Within r2SCAN meta-GGA, the 24 Zn atoms in InGaZnO4 quenched into the amorphous state at 270 K ps⁻¹ (defect-free quenched configuration #2) (remark: not checked against measurements; a learned potential made the glass) is found to have an average initial-state Zn 1s binding energy shift of the 19 atoms coordinated by 4 O, relative to the average over all Zn atoms of -0.01 eV and an average initial-state Zn 1s binding energy shift of the 3 atoms coordinated by 5 O, relative to the average over all Zn atoms of -0.30 eV.

A complex of an interstitial H atom and La incorporated on the Hf sublattice in monoclinic hafnium oxide in P2_1/c (μ_tot(q = +1) = 1 μB, μ_tot(q = 0) = 0 μB, q = 0 in a metastable atomic configuration) was studied in HSE06 + one-dimensional multiphonon theory (remark: the host also self-traps holes; from an extrapolated curve; such values missed their lab check badly, and real capture can be far faster), where its direct multiphonon-emission cross section for valence-band hole capture at room temperature, q = 0 equals 4.6e-16 cm², its direct multiphonon-emission cross section for valence-band hole capture at 150 K, q = 0 equals 3e-16 cm², its direct multiphonon-emission cross section for valence-band hole capture at 450 K, q = 0 equals 5.9e-16 cm², its direct multiphonon hole capture coefficient at room temperature for the defect in charge state 0 equals 3.1e-09 cm³/s and its activation energy of the hole capture cross section near 300 K for charge state 0 equals 0.02 eV.

the reaction Ru(MeCp)* + O* → Ru(cyclo[C(CH2)CHCHCHCH])* + OH* on Ru(0001) was studied in rev-vdW-DF2 (remark: this method puts whole depositions too far uphill), where its reaction energy with each species adsorbed separately equals 0.66 eV.

Within ωB97X-D3(BJ), gaseous Si(CH2SiMe3)(OMe)3 (name: trimethoxy(trimethylsilylmethyl)silane) is found to have a largest O-Si-O angle (at the central atom) of 111 degrees.

A Zn atom (bonded to 4 O; to 3 O without the defect; 3.13 Å from the defect) at an O vacancy holding two H (charge 0; as two H on metals; the missing O was bonded to 3 In and 1 Zn; nearest metals In at 2.0 Å, In at 2.2 Å, In at 2.3 Å, Zn at 3.1 Å and Ga at 3.6 Å) in non-crystalline In–Ga–Zn oxide with [In]:[Ga]:[Zn] = 2:1:1 was studied in HSE06 on r2SCAN geometries (remark: such values missed their lab check; a learned potential made the glass; the sign means little, as η is near 1), where its nuclear quadrupole coupling constant C_Q of ⁶⁷Zn equals 20.0 MHz.

Within r2SCAN meta-GGA, an O atom (bonded to 2 In and 2 Zn; 3.80 Å from the defect) at interstitial H (charge -1; as a hydroxyl; nearest metals Zn at 2.3 Å, Zn at 2.5 Å, Zn at 2.6 Å, In at 2.7 Å and Zn at 3.0 Å) in a-InZnO (In:Zn = 1:3) (remark: such values missed their lab check; a learned potential made the glass; it may ionize in a larger cell; metals trap two of the electrons, and in HSE06 such forms are almost never as stable as charge +1) is found to have a ¹⁷O NMR quadrupolar coupling parameter C_Q of 3.25 MHz and an EFG asymmetry parameter η of 0.80.

N3 Ta4 in I4/mmm (alloy with an ordered atomic arrangement) was studied in r2SCAN meta-GGA, where its mean net Bader charge per Ta atom equals 1.41 e and its mean net Bader charge per N atom equals -1.89 e.

w-GaN with a 180° domain wall on (31-40) (IDB* inversion domain boundary, kinks every 3½ unit cells, wall step by motion of these kinks, biaxial strain of -4% normal to the c axis) was studied in LDA on r2SCAN+rVV10 geometries (remark: not checked against measurements), where its E_DW equals 487.1 mJ/m² and its DW migration barrier (whole wall, one step) equals 225.4 mJ/m².

Within PBEsol on HSE06 geometries, a vacancy of As next to a vacancy of Ga in zinc-blende GaAs in F-43m (charge +1, spin 1/2, about Cs symmetry, nucleus: As with 4 Ga at 2.45 to 2.47 Å, 4.08 Å from the atom with the most spin, mean of 2 alike) (remark: sensitive to the k-mesh) is found to have a ⁷⁵As NQCC of 11.0 MHz and a Voronoi spin population of the atom of 0.040 electrons.

a C vacancy with N in place of Si beside it near the interface of SiO2 on the polar faces of 4H-SiC (depth 3.8 Å in the 4H-SiC, SiO2 on Si-face (0001), interface 1) was studied in r2SCAN meta-GGA (remark: one site in one model; the defect moves or rebonds away from this site; includes a wider rearrangement of the stack; a broken-symmetry spin state; the same calculation in HSE06 missed its lab check), where its (0/-1) charge transition level above the VBM of 4H-SiC equals 1.10 eV.

Within HSE06 ΔSCF on r2SCAN geometries, an O atom (neighbours In at 2.11 Å (which has 5 O), In at 2.12 Å (5 O), In at 2.13 Å (6 O), Zn at 2.15 Å (4 O); 2.58 Å from the defect) at an O vacancy holding one H (charge +1; as H on metal; the missing O was bonded to 3 In and 1 Zn; nearest metals Zn at 1.9 Å, In at 2.1 Å, In at 2.2 Å, In at 2.4 Å and In at 3.6 Å) in non-crystalline In–Ga–Zn oxide with [In]:[Ga]:[Zn] = 4:1:1 (remark: not checked against measurements; a learned potential made the glass; without the cell's charged background, about 0.2 eV higher per unit of positive charge) is found to have an O 1s core-level binding energy shift relative to the O average in the defect-free film of 0.45 eV.

interstitial H near the interface of HfO2/SiO2 on Si(110) (2.7 Å into the amorphous SiO2 from interface 4, the lower (110) face of Si against SiO2, bonded to 1 O at charge +1, bonded to 1 H at charge -1) was studied in HISS (remark: one site in one model; shallow levels aren't counted; the defect moves or rebonds away from this site; its depth differs with its charge), where its most stable defect charge state with the Fermi energy at the top of the silicon valence band equals 1 e and its charge state of lowest formation energy at the Si conduction band minimum equals -1 e.